Simulation summary

When cubic Ta3HfC4 (space group Pm-3m) is calculated with DFT-r2SCAN, the net magnetic moment is 0.00 μB per atom.

We ran DFT-r2SCAN on Zr7Ta9C16 (space group P-1) and found that its volume is 11.9 Å³ per atom.

We ran DFT-r2SCAN on tetragonal AlZn10Rh18B8 (space group P4/mbm) and found that its formation energy is -0.51 eV per atom.

When triclinic ReZr4Ca7O16 (space group P1) is calculated with DFT-r2SCAN, the volume is 13.3 Å³ per atom.

When monoclinic W3Sr5O14 (space group Cc) is calculated with DFT-HSE06, the calculated band gap is 3.97 eV.

When WC-type ruthenium monoboride is calculated with r2SCAN+rVV10, the shear modulus is 197 GPa and the Young's modulus is 493 GPa.

When orthorhombic ZnMg2O3 (space group Immm) is calculated with r2SCAN+U, scaled to measurement, the energy of Mn²⁺'s emission from r2SCAN+U is 1.70 eV.

When orthorhombic Al3Zn3Sc2 (space group Pmmm) is calculated with r2SCAN+rVV10, the volume is 16.5 Å³ per atom.

We ran DFT-r2SCAN on rhombohedral Sc2TeS (space group R3m) and found that its bulk modulus is 86 GPa.

We ran DFT-r2SCAN on W31Ru (space group Fm-3m) (no spin) and found that its density is 19.00 g/cm³, its cohesive energy is 7.89 eV/atom and its states at Fermi level is 0.573 per eV per atom.

When a neutral Hg vacancy in CuHg2AlSe4 (space group I-4) (Hg-rich) is calculated with r2SCAN+rVV10, the formation energy is 0.96 eV.

When tetragonal Ti12Hf3Ba16SiO48 (space group I4mm) is calculated with HSEsol, the net magnetic moment is 0.00 μB per atom.

We ran DFT-PBEsol on orthorhombic Ag2GeSeS2 (space group Cmc21) and found that its bulk modulus is 61 GPa.

We ran DFT-r2SCAN on the (210) surface of HfB12 (space group Fm-3m) and found that its surface energy is 2.85 J/m².

When tetragonal praseodymium oxide bromide (PrOBr) (space group P4/nmm) is calculated with r2SCAN+rVV10 (remark: 4f moments left out), the net magnetic moment is 0.00 μB per atom.

We ran DFT-r2SCAN on ThGeTe (space group I4/mmm) and found that its formation energy is -1.13 eV per atom.